phonons alone in r2SCAN, at 300 K gives CsCl-type LaTl (space group Pm-3m) a r2SCAN electron mean free path at 300 K of 6.2 nm.
phonons alone in r2SCAN, at 300 K predicts that NaSr4 (space group P63/mmc) has a r2SCAN electron mean free path at 300 K of 18.4 nm.
phonons alone in r2SCAN, at 300 K predicts that LaOs2Ge2 (space group I4/mmm) has a r2SCAN electron mean free path at 300 K of 6.5 nm.
phonons alone in r2SCAN, at 300 K predicts that cubic Ti6IrSb (space group Pm-3) has a r2SCAN electron mean free path at 300 K of 1.0 nm.
phonons alone in r2SCAN, at 300 K gives Zr6PdBi2 (space group P-62m) a r2SCAN electron mean free path at 300 K of 3.9 nm.
phonons alone in r2SCAN, at 300 K predicts that cubic MgZr3P4 (space group Pm-3m) has a r2SCAN electron mean free path at 300 K of 5.8 nm.
phonons alone in r2SCAN, at 300 K gives ThBN (space group Cmcm) a r2SCAN electron mean free path at 300 K of 11.1 nm.
phonons alone in r2SCAN, at 300 K gives NaCl-type zirconium monoarsenide a r2SCAN electron mean free path at 300 K of 2.7 nm.
phonons alone in r2SCAN, at 300 K gives HfAl2 (space group Cmmm) a r2SCAN electron mean free path at 300 K of 14.4 nm.
phonons alone in r2SCAN, at 300 K predicts that hexagonal Li2CuP (space group P6_3/mmc) has a r2SCAN electron mean free path at 300 K of 17.1 nm.
phonons alone in r2SCAN, at 300 K gives cubic MgIn3 (space group Pm-3m) a r2SCAN electron mean free path at 300 K of 11.7 nm.
phonons alone in r2SCAN, at 300 K predicts that hexagonal YTiSi3 (space group P6_3/mmc) has a r2SCAN electron mean free path at 300 K of 12.5 nm.
phonons alone in r2SCAN, at 300 K predicts that hexagonal HfMoP (space group P-62m) has a r2SCAN electron mean free path at 300 K of 6.7 nm.
phonons alone in r2SCAN, at 300 K predicts that tetragonal LiLaBiSb (space group P4/nmm) has a r2SCAN electron mean free path at 300 K of 11.8 nm.
phonons alone in r2SCAN, at 300 K predicts that hexagonal LaPdPb (space group P-62m) has a r2SCAN electron mean free path at 300 K of 9.1 nm.
phonons alone in r2SCAN, at 300 K gives hexagonal TiNbAl (space group P6_3/mmc) a r2SCAN electron mean free path at 300 K of 8.2 nm.
phonons alone in r2SCAN, at 300 K predicts that NiB (space group Cmcm) has a r2SCAN electron mean free path at 300 K of 12.2 nm.
phonons alone in r2SCAN, at 300 K predicts that hexagonal BaMg3Hg2 (space group P6/mmm) has a r2SCAN electron mean free path at 300 K of 6.7 nm.
phonons alone in r2SCAN, at 300 K gives rhombohedral ScHfP2 (space group R-3m) a r2SCAN electron mean free path at 300 K of 7.8 nm.
phonons alone in r2SCAN, at 300 K gives tetragonal BaPdSn3 (space group I4mm) a r2SCAN electron mean free path at 300 K of 10.7 nm.
phonons alone in r2SCAN, at 300 K gives hexagonal AlB2 (aluminum diboride) (space group P6/mmm) a r2SCAN electron mean free path at 300 K of 27.3 nm.
phonons alone in r2SCAN, at 300 K gives LiCa2Pd2 (space group Immm) a r2SCAN electron mean free path at 300 K of 23.8 nm.
phonons alone in r2SCAN, at 300 K predicts that trigonal K2PdC6Sb2 (space group P-3m1) has a r2SCAN electron mean free path at 300 K of 12.6 nm.
phonons alone in r2SCAN, at 300 K predicts that orthorhombic Li2Pt2H3 (space group Cmmm) has a r2SCAN electron mean free path at 300 K of 25.5 nm.
phonons alone in r2SCAN, at 300 K gives Ni2AlSi (space group P63/mmc) a r2SCAN electron mean free path at 300 K of 20.2 nm.
phonons alone in r2SCAN, at 300 K predicts that tetragonal KNb4O6 (space group P4/mmm) has a r2SCAN electron mean free path at 300 K of 4.2 nm.
phonons alone in r2SCAN, at 300 K predicts that trigonal PtAuSbTe3 (space group P3m1) has a r2SCAN electron mean free path at 300 K of 6.3 nm.
phonons alone in r2SCAN, at 300 K predicts that RbYHg4 (space group P6/mmm) has a r2SCAN electron mean free path at 300 K of 5.4 nm.
phonons alone in r2SCAN, at 300 K gives tetragonal LaRhAs (space group I4_1md) a r2SCAN electron mean free path at 300 K of 2.8 nm.
phonons alone in r2SCAN, at 300 K gives hexagonal LaCuSi (space group P-6m2) a r2SCAN electron mean free path at 300 K of 6.3 nm.
phonons alone in r2SCAN, at 300 K gives Ni2BeSi (space group Fm-3m) a r2SCAN electron mean free path at 300 K of 10.9 nm.
phonons alone in r2SCAN, at 300 K gives tetragonal KBaNb2O6 (space group P4/mmm) a r2SCAN electron mean free path at 300 K of 10.9 nm.